Computed values

According to r2SCAN+rVV10, orthorhombic Hg2TlBr (Cmcm) has a mean Bader charge (Hg) of 0.00 e, a mean Bader charge (Tl) of 0.63 e and a mean Bader charge (Br) of -0.63 e.
At the r2SCAN+rVV10 level, TlAg2RuBr8 (P2/m) shows a mean Bader charge (Tl) of 1.05 e, a mean Bader charge (Ag) of 0.54 e, a mean Bader charge (Ru) of 0.89 e and a mean Bader charge (Br) of -0.38 e.
At the r²SCAN level, orthorhombic Zr3CBi (Cmmm) shows a mean Bader charge (Zr) of 1.24 e, a mean Bader charge (C) of -2.29 e and a mean Bader charge (Bi) of -1.41 e.
According to r²SCAN, monoclinic La2Zr3Ge4 (P2_1/c) has a mean Bader charge (La) of 1.33 e, a mean Bader charge (Zr) of 1.27 e and a mean Bader charge (Ge) of -1.62 e.